First-principles data

La- and Ta-codoped o-Hf0.5Zr0.5O2 (Pca2₁), La at 6.25% and Ta at 6.25% of the cation sublattice (clamped to the polar phase's (001) plane at 0% biaxial strain, in its own lowest orientation, one quasi-random Hf14Zr14La2Ta2O64 cell) was studied in r2SCAN (remark: not checked against measurements), where its shortest edge of the pseudocubic cell equals 5.089 Å, its middle edge of the pseudocubic cell equals 5.114 Å and its longest edge of the pseudocubic cell equals 5.291 Å.
Within HSE06, P_Si at the N_2O≡Si• dangling-bond site near the Si2N2O/Si(001) interface (3.4 Å into the amorphous Si2N2O from interface 2) (remark: one site in one model; this method missed its lab check) is found to have an isotropic P-31 hyperfine coupling of the atom with the most spin (charge state -1) of 229.8 MHz.
Within r²SCAN+rVV10, an O vacancy with added NH near the interface of amorphous SiO2 on single-layer MoS2 (1.8 Å into the amorphous SiO2 from interface 1) (remark: one site in one model; this method missed its lab check) is found to have a N-H bond length (charge state 0) of 1.010 Å, a harmonic N-H stretch wavenumber (charge state 0) of 3565 cm-1, an anharmonic N-H stretch wavenumber (charge state 0) of 3411 cm-1, a harmonic N-D stretch wavenumber (charge state 0) of 2605 cm-1 and an anharmonic N-D stretch wavenumber (charge state 0) of 2523 cm-1.
O-site S adjacent to Hf-site W in monoclinic HfO2 in P21/c, no. 14 (charge 0, spin 1, on the O site with 3 Hf at a mean 2.08 Å, about C1 symmetry, nucleus: S with 1 W at 2.28 Å and 2 Hf at 2.39 to 2.53 Å, part of the defect, 2.28 Å from the atom with the most spin) was studied in PBEsol on HSE06 geometries, where its quadrupole coupling eQVzz/h of ³³S equals 7.81 MHz and its net spin on the atom (in its Voronoi cell) equals 0.076 electrons.
Within r²SCAN+rVV10, (Mg, Ti) co-doped layered hexagonal AlN with 16.7% Mg and 16.7% Ti on the cation sites, layers held flat (clamped to the wurtzite phase's (0001) plane at -1% biaxial strain, one quasi-random Al32Mg8Ti8N48 cell) is found to have a mean Bader charge of Al of 2.52 e, a mean Bader charge of Mg of 1.70 e, a mean Bader charge of Ti of 2.03 e and a mean Bader charge of N of -2.30 e.
gaseous SiHBr (name: bromosilylene) was studied in binary-encounter-Bethe (BEB) theory on G0W0 levels//ωB97X-D3(BJ) (remark: not checked against measurements), where its electron energy at the peak of the ionization cross section equals 56 eV.
A Zn atom (neighbours O at 1.95, 2.00, 2.05, 2.13 and 2.26 Å; nearest metal Zn at 2.95 Å) in amorphous gallium zinc oxide with an atomic Ga:Zn ratio of 1:2 (defect-free, quenched sample 4) was studied in LAK ΔSCF on r²SCAN geometries (remark: not checked against measurements; a learned potential made the glass), where its core-level Zn 2p binding-energy shift (relative to its element's mean in the defect-free film) equals -0.12 eV.
Within LAK on r²SCAN geometries, rutile GeO2 (P42/mnm) doped with Ti on 6.25% of the Ge sites (2.2×10²¹ cm⁻³) (periodic array of neutral dopants, at the undoped r2SCAN lattice, no spin-orbit coupling) (remark: not checked against measurements) is found to have a computed band gap of the undoped host of 2.866 eV.
Within PBEsol, Au at the coincidence interface of Mo(110) with bcc Ta(110) (one solute atom per 0.63 nm², matched at 9:8 surface cells, rotated by 19.5°, Ta strained by 1.1% and 1.1%) (remark: the same calculation in r2SCAN missed its lab check; an idealized interface, with no sites tried inside the Ta; an atom of the conductor has entered the other material) is found to have a Rice-Wang change in the work of separation per solute atom (negative if embrittling) (solute on the Ta fracture surface) of -2.34 eV.
An O atom (bonded to 1 Ga and 2 Zn; to 2 Ga and 1 Zn without the defect; 3.86 Å from the defect) at an O vacancy holding one H (charge +1; as H on metal; the missing O was bonded to 2 Ga and 1 Zn; nearest metals Ga at 2.0 Å, Ga at 2.0 Å, Zn at 2.6 Å, Ga at 3.1 Å and Ga at 3.3 Å) in amorphous gallium zinc oxide with an atomic Ga:Zn ratio of 5:1 was studied in HSE06 on r²SCAN geometries (remark: such values missed their lab check; a learned potential made the glass), where its quadrupole coupling C_Q of ¹⁷O equals 4.50 MHz.
Within optB86b-vdW on r²SCAN geometries, interstitial Mn in IrSi in Pnma is found to have a magnetic moment of Mn of 1.55 μB.
ZrO2 (polar orthorhombic, No. 29) doped with Sc on 6.25% of cation sites and H on 3.12% of anion sites (stress-free, one quasi-random Zr30Sc2O62H2 cell) was studied in PBEsol (remark: not checked against measurements), where its mean optical permittivity equals 5.51.
Within r2SCAN, CdTe (F-43m) at a substitutional As doping level of 4.5×10²⁰ cm⁻³ (Te-site dopant fraction x = 3.12%) (periodic array of neutral dopants, at the undoped r2SCAN+rVV10 lattice, no spin-orbit coupling) (remark: not checked against measurements) is found to have a Fermi level below the valence band edge (undoped host with as many holes in rigid bands) of 0.126 eV and a density of states at the Fermi level (undoped host with as many holes in rigid bands) of 5.4e+21 per eV per cm³.
Within RPBE//rev-vdW-DF2, the reaction Al(dmap)I2* → AlI2* + dmap* on Al-terminated Ni2Al3(10-11) (dmap: 1-dimethylamino-2-propoxide) (remark: this method puts whole depositions too far uphill) is found to have a reaction energy (each species adsorbed separately) of -0.66 eV.
Within ωB97X-D3(BJ), the gas-phase protolysis ScCp2Cl + HI → ScCpClI + CpH is found to have a reaction entropy at 298 K and 1 bar of 39.1 J/(mol K) and a zero-point contribution to the reaction enthalpy of 9.4 kJ/mol.
Within harmonic transition-state theory on optB88-vdW//rev-vdW-DF2, the reaction NiCp(NO)* → Ni(cyclo[CCHCHCHCH])(NO)* + H* on Si-terminated NiSi2(111) precovered with 5.2 I per nm² (1.15 nm² cell) (remark: the same calculation in rev-vdW-DF2 missed its lab check on clean surfaces' barriers; may be too fast, as any rise to the separated fragments isn't counted) is found to have a log10 of the reaction probability per collision from the gas (300 °C, if the layer doesn't block it) of -7.5.
An In atom (bonded to 5 O at 2.12 to 2.23 Å) in amorphous indium zinc oxide with an atomic In:Zn ratio of 2:1 (defect-free, quenched sample 6) was studied in r2SCAN (remark: such values missed their lab check, which had only other elements; a learned potential made the glass), where its quadrupole coupling C_Q of ¹¹⁵In equals 119 MHz and its field-gradient asymmetry η equals 0.17.
Si-site B adjacent to Cu in an interstitial position in low quartz (SiO2) (charge 0, atom: Cu with 4 O at 2.00 to 2.41 Å and 1 B at 2.59 Å, part of the defect) was studied in r²SCAN ΔSCF (remark: such values missed their lab check, which had only other elements), where its core-level Cu 2p binding-energy shift (relative to interstitial Cu at charge +1) equals -1.61 eV, its initial-state part of the Cu 2p shift (relative to interstitial Cu at charge +1) equals -1.63 eV and its final-state (screening) part of the Cu 2p shift (relative to interstitial Cu at charge +1) equals 0.02 eV.
the H-decorated V_N near the interface between Si3N4 and the polar GaN surfaces (1.5 Å into the amorphous Si3N4 from interface 1, the Ga face, (0001), of GaN against Si3N4) was studied in r2SCAN (remark: one site in one model; a metastable level in HSE06; the glass itself may hold the carrier; the passivant doesn't stay bonded at the defect; the defect moves or rebonds away from this site; the same calculation in HSE06 missed its lab check), where its transition level above valence band of GaN (+2/+1) equals 1.58 eV.
An ordered monolayer of the phosphonic acid C12H24F3O3P (R-PO(OH)2 → RPO3H* + H*, R = 12,12,12-trifluorododecyl, H* on a surface anion) on uncovered (10-10) surface of hexagonal wurtzite-type ZnO (2.98 molecules per nm², 1 per cell) was studied in BEEF-vdW on rev-vdW-DF2 geometries (remark: this kind of calculation missed its lab check; such changes were mostly too negative), where its change in work function on coating (the step in the vacuum level, with no band bending) equals 0.20 eV.
Cleavage through a sheet of Nb on Rh sites in the (111) plane of Rh in Fm-3m (4.0 Nb per nm² or 1 per 4 primitive cells of the plane, neutral cell, cut between atomic planes 2.19 Å apart) was studied in r2SCAN (remark: r2SCAN probably overstates the clean faces' magnetism), where its traction (at a rigid opening of 0.25 Å) equals 29.4 GPa, its traction (at a rigid opening of 0.45 Å) equals 35.1 GPa, its traction (at a rigid opening of 0.49 Å) equals 35.2 GPa, its traction (at a rigid opening of 0.65 Å) equals 33.7 GPa, its traction (at a rigid opening of 0.9 Å) equals 28.4 GPa and its traction (at a rigid opening of 1.4 Å) equals 16.5 GPa.
transgranular (lattice) diffusion of C in fcc Cu was studied in RPBE (remark: the same calculation in r2SCAN missed its lab check), where its activation energy including any defect formation equals 1.06 eV.
Within DD-PBE0 on HSE06 geometries, Ag in an interstitial position in alpha-Al2O3 (charge +2, spin 1/2, about Ci symmetry, nucleus: Al with 6 O at 1.79 to 2.10 Å, 2.3 Å from the atom with the most spin, mean of 2 alike) is found to have a quadrupole coupling eQVzz/h of ²⁷Al of -0.92 MHz and a net spin on the atom (in its Voronoi cell) of -0.007 electrons.
Within LAK ΔSCF on r²SCAN geometries, a Zn atom (neighbours O at 1.91, 2.01 and 2.05 Å; H at 1.67 Å; nearest metal Zn at 2.66 Å; 1.67 Å from the defect) at an O vacancy with one H 4.0 Å away (charge -1; as H on metal; the missing O was bonded to 2 In and 2 Zn; the metals nearest to the vacant site are In at 1.3 Å, In at 1.7 Å, In at 2.8 Å, Zn at 3.8 Å and Ga at 3.8 Å) in In-Ga-Zn oxide (amorphous, 3:1:2 metal atomic ratio) (remark: not checked against measurements; a learned potential made the glass; metals trap two of the electrons, and in HSE06 such forms are almost never as stable as charge +1; without the cell's charged background, about 0.2 eV higher per unit of positive charge) is found to have a core-level Zn 2p binding-energy shift (relative to its element's mean in the defect-free film) of 0.12 eV.